formula & symmetry & system & functional & remark & result \\
\hline
BH$_3$ adsorbed on the Rh(111) surface precovered with 11.9 × 10^14 F atoms/cm² & - & 1.01 nm² of surface per periodic cell & rev-vdW-DF2 & - & shortest bond from adsorbate B to surface Rh 2.16 Å; shortest bond from adsorbate H to surface Rh 1.69 Å; longest B-H bond length within the adsorbate 1.37 Å \\
gas-phase dissociation Ti(NHMe)(NMe2)3 → Ti(NHMe)(NMe2)2 + NMe2 & - & - & r2SCAN-D4//ωB97X-D3(BJ) & not checked against measurements & bond dissociation energy at 0 K 3.30 eV \\
clean Si(100)-p(2×2) asymmetric-dimer surface after addition of 10.2 Cl/nm² & - & one impact of a neutral 35 eV Ar atom, impact along the surface normal, aimed at 0.1 Å from the centre of the broadest gap between the top-lying atoms, b = 0.29 Å relative to Cl 1.1 Å below the top and b = 0.60 Å relative to Si 3.0 Å below the top, slab at 0 K & r2SCAN molecular dynamics & one trajectory, not a mean & greatest depth of the Ar (below the host's highest atom, negative above it) 0.18 Å; closest approach of the projectile to any Cl atom 1.48 Å; closest approach of the projectile to any Si atom 3.07 Å; greatest recoil energy of any of the slab's Si atoms 7.85 eV; greatest recoil energy of any of the slab's Cl atoms 21.45 eV \\
NiSi2 & Fm-3m & O migration by the interstitial mechanism, under 1 bar of O2, as if the solution stayed dilute and no compound formed & RPBE + harmonic transition-state theory on rescaled r2SCAN geometries and vibrations & not checked against measurements; beyond the dilute limit, so only a formal value & log10 of the permeability in atoms/(m s) (100 °C) 15.3; log10 of the permeability in atoms/(m s) (400 °C) 16.6; log10 of the permeability in atoms/(m s) (800 °C) 17.3 \\
V_O–S pair near the Al$_2$O$_3$/GaN(0001) heterointerface & - & a-Al$_2$O$_3$/GaN(0001) Ga-face, interface 1, 0.8 Å into the a-Al$_2$O$_3$ & DFT (r2SCAN) & one site in one model; a lower structure may be missing; includes a wider rearrangement of the stack; not checked against measurements & binding energy (positive if bound) relative to a free S atom (charge +2 before and after) 1.92 eV; binding energy (positive if bound) relative to a free S atom (Fermi level at the VBM of GaN) 1.92 eV \\
bilayer of H-WSTe (Te-W-S from the bottom) on H-WSTe (S-W-Te from the bottom) in AbA BaB stacking & - & atomic planes listed from the bottom, A/B/C for anions and a/b/c for cations & r2SCAN+rVV10 & not checked against measurements & valence band maximum relative to the vacuum above (at Γ) -5.863 eV; share of the valence band maximum on layer 1 from the bottom 50 %; share of the valence band maximum on layer 2 from the bottom 50 %; conduction band minimum relative to the vacuum above (at 0.59 of the way from Γ to K) -4.707 eV; share of the conduction band minimum on layer 1 from the bottom 50 %; share of the conduction band minimum on layer 2 from the bottom 50 % \\
Si2N2O & Cmc21 & F on O's site, net spin 1 μB at charge 0 and 0 μB at charge -1, in a metastable form at charge 0 & HISS & one charge is never the lowest (negative U); it has rearranged away from the named sites; such values missed their lab check & relaxation energy (charge 0, from the geometry of charge -1) 2.45 eV; relaxation energy (charge -1, from the geometry of charge 0) 3.34 eV \\
a-InGaZnO (In:Ga:Zn = 4:2:3) & - & O atom (bonded to 1 In and 2 Zn; 3.08 Å from the defect) at an O vacancy holding one H (charge -1; as H on metal; the missing O was bonded to 1 In, 1 Ga and 2 Zn; nearest metals Zn at 1.6 Å, Ga at 1.7 Å, Zn at 2.0 Å, In at 2.6 Å and Zn at 3.2 Å) & DFT (r2SCAN) & not checked against measurements; a learned potential made the glass; it may ionize in a larger cell; metals trap two of the electrons, and in HSE06 such forms are almost never as stable as charge +1; without the cell's charged background, about 0.2 eV higher per unit of positive charge; with the core hole its sign may differ & initial-state O 1s binding-energy shift (relative to its element's mean in the defect-free film) -0.01 eV; initial-state O 1s binding-energy shift (relative to the same atom without the defect) -0.09 eV \\
P on the dangling-bond Si site of N_2O≡Si•, near the Si$_2$N$_2$O-on-Si(001) interface & - & 3.4 Å deep in a-Si$_2$N$_2$O, measured from interface 2 & hybrid DFT (HSE06) & one site in one model; one charge is only metastable; this method missed its lab check & transition level above valence band of Si (+1/0) -0.57 eV; transition level above valence band of Si (0/-1) 2.48 eV \\
the aqueous cleavage of the Si-O bond of Si(OH)F2-OSiH3 (a cluster model of SiO2) by water & - & 2 further explicit waters, in pure water, associative path & DLPNO-CCSD(T)/CBS//B3LYP-D4 plus ωB97M-V/SMD solvation & this method missed its lab check & Gibbs energy of the reactant complex relative to the separated reactants (25 °C) 17.4 kJ/mol; Gibbs energy of the first transition state relative to the separated reactants (Si-O forms and H transfer, 25 °C) 61.4 kJ/mol; Gibbs energy of the first intermediate relative to the separated reactants (adduct, 25 °C) 50.8 kJ/mol; Gibbs energy of the second transition state relative to the separated reactants (H transfer, 25 °C) 54.9 kJ/mol; Gibbs energy of the second intermediate relative to the separated reactants (adduct, 25 °C) 48.6 kJ/mol; Gibbs energy of the third transition state relative to the separated reactants (Si-O breaks, 25 °C) 49.7 kJ/mol \\
amorphous indium gallium oxide with an atomic In:Ga ratio of 1:2 & - & 14 O atoms (those within 4 Å of the defect) at an O vacancy holding one H (charge +1; as H on metal; the missing O was bonded to 2 In and 1 Ga; nearest metals Ga at 1.9 Å, In at 2.7 Å, Ga at 3.0 Å, Ga at 3.2 Å and In at 3.2 Å) & DFT (r2SCAN) & not checked against measurements; a learned potential made the glass; without the cell's charged background, about 0.2 eV higher per unit of positive charge & mean initial-state O 1s binding-energy shift (relative to the same atoms without the defect) -0.07 eV \\
α-cristobalite SiO$_2$(101) at a hydroxyl coverage of 4.9 nm⁻² (one OH per silanol Si) & - & reaction O-GeCl3* + NH3 → O-GeCl2(NH2)* + HCl (co-reactant's ligand exchange; following O-H* + GeCl4 → O-GeCl3* + HCl; the grafted Ge is bonded to one O of the surface), calculated in a cell of 1.63 square nanometers & HSE06-D3(BJ)//r2SCAN+rVV10 with a ωB97M-V cluster correction & r2SCAN+rVV10 missed its lab check on barriers & activation barrier (from the adsorbed state) 0.92 eV; transition-state energy (relative to the separated reactants) 0.11 eV; reverse barrier (from the adsorbed products) 0.33 eV; overall barrier (largest rise from any state to a later one, desorption included) 1.01 eV \\
ZrC (zirconium carbide) & Fm$\bar{3}$m, no. 225 & solute Pd atoms, element-rich limits at μ$_i$ = μ$_i$(pure element) or where a vacancy formation energy reaches zero, other compounds neglected & DFT (r2SCAN) & this method missed its lab check; this route is in doubt & equilibrium activation energy of diffusion by Zr vacancies, from its most stable site (Zr-rich) 11.61 eV; equilibrium activation energy of diffusion by Zr vacancies, from its most stable site (C-rich) 8.19 eV \\
atomic H adsorbed on Co/Si-terminated CoSi(100) precovered with 2.6 acac per nm² & - & 1.56 nm² cell, acac: acetylacetonate & RPBE//rev-vdW-DF2 & the same calculation in rev-vdW-DF2 missed its lab check on clean surfaces & formation energy (against H2(g)) 0.02 eV \\
ordered Ga$_{0.125}$Al$_{0.875}$N & Cm, no. 8 & strontium atom occupying an aluminum lattice site (SrAl), chemically ordered alloy, 2a site, 4 N neighbors, mean bond length 1.90 Å & r2SCAN with HSE06 band edges + a polaron self-interaction correction & the host's gap may be too narrow; this method missed its lab check & transition level above valence band (0/-1) 1.70 eV; transition level below conduction band (0/-1) 3.53 eV \\
hydroxylated monoclinic ZrO$_2$($\bar{1}$11) surface carrying 4.5 bridging OH per nm² & - & ordered monolayer of the aminosilane C12H29NSi (O-H* + R-SiMe2(NMe2) → O-SiMe2R* + HNMe2, R = octyl), molecular coverage 2.25 nm⁻², 1 per periodic cell & r2SCAN+rVV10 on rev-vdW-DF2 geometries & not checked against measurements; includes a rearrangement of the surface & reaction energy per molecule (from the uncoated surface and the gas, negative if favourable) -1.51 eV \\
hafnon (hafnium silicate) & - & vanadium atom occupying a silicon lattice site, dopant-favourable growth limit, (Δμ_V, Δμ_Si) = (-3.99, -5.39) eV with respect to the elements & r2SCAN with HSE06 band edges & not checked against measurements & formation energy with Fermi level at valence band top (charge +1) -2.64 eV; formation energy with Fermi level at valence band top (charge 0) 0.89 eV; formation energy with Fermi level at valence band top (charge -1) 5.28 eV; formation energy with Fermi level at valence band top (charge -2) 11.82 eV; formation energy with Fermi level in mid gap 0.89 eV \\
addition reaction WOCl$_4$ + HCOOH → W(HCOO)(OH)Cl$_4$ in the gas phase & - & - & ωB97X-D3(BJ) & - & H-O distance (broken bond, in the product) 6.40 Å; H-O Mayer bond order (broken bond, in the product) 0.00; W-O distance (new bond in the product) 1.86 Å; W-O Mayer bond order (new bond in the product) 1.18; H-O distance (new bond in the product) 0.97 Å; H-O Mayer bond order (new bond in the product) 0.91 \\
wurtzite aluminum nitride & - & magnesium-boron pair (MgAl–BAl), charge 0, spin 1/2, about Cs symmetry, nucleus: N with 4 Al at 1.88 to 1.89 Å, 2.9 Å from the atom with the most spin, mean of 2 alike & hybrid DFT (HSE06) & - & net p spin on the atom (in its PAW sphere) 0.029 electrons \\
monoclinic gallium oxide & - & lead atom occupying a gallium lattice site (PbGa), 6-fold O-coordinated Ga site, mean distance 2.00 Å, total magnetic moment 0 μB for q = +1 and 1 μB for q = 0 & hybrid DFT (HSE06) & one charge is never the lowest (negative U) & mass-weighted displacement ΔQ between the charge states (+1/0) 2.41 amu^½ Å; largest displacement of an atom between the charge states (+1/0) 0.18 Å \\
AbC BaC-stacked HfSSe on ZrS$_2$, with HfSSe ordered S-Hf-Se from the bottom & - & site letters run upward, cations lowercase and anions uppercase, layers constrained to equal in-plane lattice constants & HSE06-D3(BJ) on r2SCAN+rVV10 geometries & not checked against measurements; sensitive to the layer spacing, which this method didn't relax & energy relative to AbC AcB stacking 1.93 meV per unit cell \\
C & Fd-3m & Ti on C's site, net spin 1 μB at charge +1 and 0 μB at charge 0 & HISS & this method missed its lab check & transition level above valence band (+1/0) 0.30 eV; transition level below conduction band (+1/0) 5.72 eV \\
Co (cobalt) & Fm$\bar{3}$m, no. 225 & interstitial-interstitial C–N complex, 108-site supercell, C–N distance 4.97 Å, no shared host neighbors, C coordinated by 6 Co and N by 6 Co & DFT (r2SCAN) & not checked against measurements; r2SCAN overstates cobalt's moment & binding energy (positive if they attract) 0.060 eV \\
HfN & Fm-3m & free-standing 0.76 nm diameter [100] nanowire, 18 atoms per repeat, as Hf9N9 & DFT (r2SCAN) & not checked against measurements & excess energy over the bulk crystal (0 K) 0.806 eV/atom; excess energy per nominal surface area (0 K) 2.15 J/m² \\